{"compound": "V2MoS5Te", "space_group": "P3m1", "system": "on the lattice of W2MoS5Te", "method": "rVV10", "density of states within about 0.2 eV of the Fermi energy [states/eV per atom]": 0.390, "spin polarization near E_F [%]": -56.82, "largest atomic spin magnetic moment [μ_B]": 0.757}
{"compound": "Cu2GeTe3", "space_group": "P31m", "method": "SOGGA", "density of states within about 0.4 eV of the Fermi energy [states/eV per atom]": 0.443}
{"compound": "monoclinic Mg₃GeC₂N₆", "space_group": "C2/m, #12", "method": "GGA-PBEsol", "remark": "doubtful: it relaxed to a cell whose proportions differ from the given one's by over 8%", "bulk modulus B_0 [GPa]": 82}
{"compound": "hexagonal BaHSBr", "space_group": "P6₃mc, #186", "system": "on the lattice of BaHSI", "method": "GGA-PBEsol", "calculated VBM–CBM gap [eV]": 3.76}
{"compound": "hexagonal TeAsCl", "space_group": "P6₃mc, #186", "system": "+2.4% uniaxial strain along [1-100], other dimensions held", "method": "PET-MAD-S 1.6+D3(BJ) (machine-learned potential)", "energy difference ΔE with respect to the unstrained lattice [meV/atom]": 3.027, "applied uniaxial stress (σ > 0 for tension) [GPa]": 1.504}
{"compound": "trigonal zirconium molybdate", "space_group": "P-3m1, #164", "method": "HSE06+D3", "remark": "doubtful: two programs disagree under rVV10", "c lattice constant [Å]": 6.068}
{"compound": "rhombohedral CaHOF", "space_group": "R3m, #160", "system": "+1.6% biaxial strain in the (0001) plane", "method": "vdW-DF3-opt2", "lowest q = 0 optical phonon frequency ν_opt (minus sign if imaginary) [1/cm]": 227.9}
{"compound": "monoclinic BaHBrCl", "space_group": "Pm, #6", "method": "r2SCAN+D4", "atomic volume [A^3/atom]": 26.8}
{"compound": "WAl2Cu", "space_group": "P4/mmm", "method": "GGA-PBEsol", "remark": "without LO-TO splitting", "highest phonon wavenumber at q = 0 (without LO–TO splitting) [1/cm]": 299}
{"compound": "cubic HfCu₄Au", "space_group": "F-43m, #216", "method": "OFR2", "enthalpy of formation [eV/atom]": -0.28}
{"compound": "hexagonal KGeP", "space_group": "P6₃mc, #186", "method": "HSE06 hybrid DFT", "calculated VBM–CBM gap [eV]": 1.38}
{"compound": "tetragonal ordered GaAs₀.₅Sb₀.₅", "space_group": "P-4m2, #115", "system": "+2.25% biaxial strain in the (001) plane, other dimensions held", "method": "GGA-PBEsol", "energy difference ΔE with respect to the unstrained lattice [meV/atom]": 9.752, "mean biaxial stress (tension positive) [GPa]": 2.714}
{"compound": "trigonal ordered PdSe₀.₇₅S₁.₂₅", "space_group": "P3m1, #156", "method": "HSE06+D3(BJ)", "density of states within about 0.4 eV of the Fermi energy [states/eV per atom]": 0.245}
{"compound": "Cs3Li2Cl5", "space_group": "Imm2", "method": "GGA-PBEsol", "remark": "without LO-TO splitting", "highest phonon wavenumber at q = 0 (without LO–TO splitting) [1/cm]": 401}
{"compound": "rock-salt tantalum carbide", "system": "-0.5% biaxial strain in the (110) plane", "experiment": "unstrained TaC (cubic, Fm-3m): density = 14.5 g/cm³ (293 K)", "method": "r2SCAN meta-GGA", "ρ_calc [g cm⁻³]": 14.52, "average nearest-neighbor distance [Å]": 2.220, "min. Ta–1NN distance [Å]": 2.220, "longest Ta–neighbour distance in the first coordination sphere [Å]": 2.230, "strain perpendicular to the (110) plane [%]": 0.354}
{"compound": "orthorhombic PdAuNiIn", "space_group": "Pmmm, #47", "method": "PET-OMat-S (machine-learned potential)", "bulk modulus B_0 [GPa]": 139}
{"compound": "Cd4HgTe5", "space_group": "I-4", "method": "PET-OMAD-S (machine-learned potential)", "lowest q = 0 optical phonon frequency ν_opt (minus sign if imaginary) [1/cm]": 30.01, "mean phonon thermal conductivity κ_ph at a temperature of 300 K [W m-1 K-1]": 1.971, "κ_L (⊥ c, 300 K) [W m-1 K-1]": 2.012, "lattice thermal conductivity κ_L along c at 300 K [W m-1 K-1]": 1.891, "average lattice thermal conductivity of the isotopically pure crystal at 300 K [W m-1 K-1]": 1.981}
{"compound": "hexagonal ZnTa₃B₈", "space_group": "P6/mmm, #191", "method": "r2SCAN meta-GGA", "density of states within about 0.4 eV of the Fermi energy [states/eV per atom]": 0.230}
{"compound": "BaSrSeSO8", "space_group": "P3m1", "system": "+0.5% biaxial strain in the (10-10) plane", "method": "GGA-PBEsol", "atomic volume [A^3/atom]": 17.7}
{"compound": "rhombohedral ordered MgSe₀.₅Te₀.₅", "space_group": "R3m, #160", "system": "-1.2% biaxial strain in the (0001) plane", "method": "vdW-DF-cx", "calculated minimum direct energy gap [eV]": 1.835}
{"compound": "CaZrO3", "space_group": "R-3", "experiment": "CaZrO3 (Pnma): thermal conductivity = 4.6 W/(m K) (commercial dielectric ceramic grade)", "method": "r2SCAN meta-GGA", "lowest q = 0 optical phonon frequency ν_opt (minus sign if imaginary) [1/cm]": 161.8, "mean phonon thermal conductivity κ_ph at a temperature of 300 K [W m-1 K-1]": 10.35, "κ_L (⊥ c, 300 K) [W m-1 K-1]": 11.34, "lattice thermal conductivity κ_L along c at 300 K [W m-1 K-1]": 8.379, "average lattice thermal conductivity of the isotopically pure crystal at 300 K [W m-1 K-1]": 10.46}
{"compound": "rhombohedral Ge₃Bi₂S₆", "space_group": "R3m, #160", "method": "r2SCAN+rVV10", "enthalpy of formation [eV/atom]": -0.30}
{"compound": "RuO4", "space_group": "C2/c", "method": "HSE06+D3", "calculated VBM–CBM gap [eV]": 3.88}
{"compound": "CaYAgTe3", "space_group": "Cmcm", "method": "GGA-PBEsol", "hole effective mass (harmonic mean over directions) [m_0]": 0.371}